First-principles data

GeH2Cl2 in C2/m, No. 12 | r2SCAN+rVV10 (remark: doubtful) | cell length c: 8.511 angstrom
NaHTe in P4/nmm, No. 129 | HSE06+D3 (remark: doubtful: two programs disagree under rev-vdW-DF2) | cell length c: 4.519 angstrom
SrMg2Ir4Si4 in I-42m, No. 121, [100] axis strained uniaxially by -1% | r²SCAN | cell length c: 8.088 angstrom | volumetric mass density: 8.618 g cm⁻³ | nearest-neighbor distance averaged over all atoms: 2.460 angstrom | shortest Si–neighbor distance in the first coordination shell: 2.282 angstrom | longest Si–X distance (X = first-shell neighbor): 2.444 angstrom | average transverse strain: 0.259 %
SrAg4 in I4/mmm, No. 139, -0.8% isotropic strain within the (100) plane | r²SCAN | cell length c: 12.01 angstrom | volumetric mass density: 7.422 g cm⁻³ | nearest-neighbor distance averaged over all atoms: 2.848 angstrom | shortest Sr–neighbor distance in the first coordination shell: 3.384 angstrom | longest Sr–X distance (X = first-shell neighbor): 3.760 angstrom | out-of-plane strain ε⊥ for the (100) orientation: 1.489 %
Ca6MoWO12 in R-3, +2% uniaxial strain along [11-20] | r²SCAN | cell length c: 10.91 angstrom | volumetric mass density: 4.205 g cm⁻³ | nearest-neighbor distance averaged over all atoms: 2.046 angstrom | shortest W–neighbor distance in the first coordination shell: 1.932 angstrom | longest W–X distance (X = first-shell neighbor): 1.939 angstrom | average transverse strain: -0.617 %
V3Al2C2N3 in R3m, No. 160, -3% isotropic strain within the (10-10) plane | r²SCAN | cell length c: 34.87 angstrom | volumetric mass density: 5.448 g cm⁻³ | nearest-neighbor distance averaged over all atoms: 1.992 angstrom | shortest C–neighbor distance in the first coordination shell: 1.986 angstrom | longest C–X distance (X = first-shell neighbor): 2.067 angstrom | out-of-plane strain ε⊥ for the (10-10) orientation: 1.739 %
beta-beryllium oxide, +1% isotropic strain within the (100) plane | HSE | cell length c: 2.706 angstrom | volumetric mass density: 2.892 g cm⁻³ | nearest-neighbor distance averaged over all atoms: 1.623 angstrom | shortest O–neighbor distance in the first coordination shell: 1.623 angstrom | longest O–X distance (X = first-shell neighbor): 1.677 angstrom | out-of-plane strain ε⊥ for the (100) orientation: -0.696 % [observed: unstrained BeO (beta, tetragonal, P42/mnm): density 2.69 g/cm³; unstrained BeO (β, P42/mnm): a = 4.75, c = 2.74 Å (high-temperature phase, prepared at 2100 C, X-ray diffraction)]
tetragonal indium monotelluride, -1.6% isotropic strain within the (100) plane | r²SCAN | cell length c: 7.093 angstrom | volumetric mass density: 6.157 g cm⁻³ | nearest-neighbor distance averaged over all atoms: 3.004 angstrom | shortest Te–neighbor distance in the first coordination shell: 2.823 angstrom | longest Te–X distance (X = first-shell neighbor): 2.823 angstrom | out-of-plane strain ε⊥ for the (100) orientation: 1.336 % [observed: unstrained InTe (I4/mcm): density 6.29 g/cm³ (298 K); unstrained InTe (TlSe type, I4/mcm): a = 8.44, c = 7.13 Å]